| crystal | symmetry | system | functional | remark | electron affinity χ [eV] |
|---|---|---|---|---|---|
| Cd2SnS2Se(11-20) surface | P3m1 | 4.0 Å slab | hybrid DFT (HSE06) | - | 3.12 |
| CsAlSe2(001) surface | C2/c | 11.1 Å slab | DFT (PBEsol) | - | 2.70 |
| In2Ga4As3Sb3(10-10) surface | P31m | 12.7 Å slab | hybrid DFT (HSE06) | - | 3.80 |
| KZnP(11-20) surface | P-6m2 | 6.0 Å slab | DFT (r2SCAN) | - | 2.55 |
| Cu2HgSiS3Se | Cm | (010) surface, 15.5 Å film | WC | - | 4.78 |
| Na3CrO4(100) surface | I-42m | 5.0 Å slab | hybrid DFT (HSE06) | - | 1.52 |
| AcBr2I(100) surface | Cmcm | 9.6 Å slab | hybrid DFT (HSE06) | - | 2.66 |
| Rb5H3Cl2(010) surface | C2/m | 4.3 Å slab | HSE12s | doubtful: the cells may differ in a second way, such as a distortion that only some of them made, so their differences needn't come from the stated change | 0.77 |
| Sb2SSeTe | C2/m | sheet, 2 layers | TM | - | 4.65 |
| Pb2Sn2S3Se | R-3m | (10-10) surface, 4.8 Å film | DFT-LDA | - | 4.50 |
| YBiV2O8(100) surface | I-4m2 | 10.8 Å slab | LDA+U | - | 4.60 |
| Ca2ScOsO6 | P21/c | (010) surface, 11.2 Å film | hybrid DFT (HSE06) | not the ground state | 3.70 |
| CdHg4Se2Te3 | R3m | (11-20) surface, 4.5 Å film | HSE12s | - | 3.72 |
| ordered BaSe0.5Te0.5(110) surface | P4/mmm | 16.9 Å slab | HISS+SOC | - | 2.33 |
| ScSiSe3 | - | Ge substituting for Si in a sheet, 1 in 8 | hybrid DFT (HSE06) | - | 4.62 |
| AuRhO2(10-10) surface | P63/mmc | 13.3 Å slab | DFT (r2SCAN) | - | 4.80 |
| ordered Mg0.25Cd0.25Zn0.5O(100) surface | I-4m2 | 11.1 Å slab | DFT (PBEsol) | - | 4.01 |
| HgSbTeI(010) surface | Cm | 6.4 Å slab | TASK | - | 3.77 |
| Ba2AuO2I | R-3m | (11-20) surface, 8.7 Å film | hybrid DFT (HSE06) | - | 1.32 |
| ordered In0.6Ga0.4P0.4As0.6(010) surface | Cm | 4.1 Å slab | DFT (PBEsol) | - | 3.66 |
| Ca2MgWO6 | P21/c | (010) surface, 5.6 Å film | DFT (r2SCAN) | - | 1.97 |
| ordered Hg0.5Zn0.5S0.75Te0.25(11-20) surface | P3m1 | 8.1 Å slab | DFT (r2SCAN) | - | 4.17 |
| BaV2F12 | P1 | sheet, 1 ML | SG4 | - | 6.61 |
| BaVS3 (barium vanadium sulfide) | C2221 | (110)-oriented surface, 17.2 Å slab | DFT (r2SCAN) | - | 3.28 |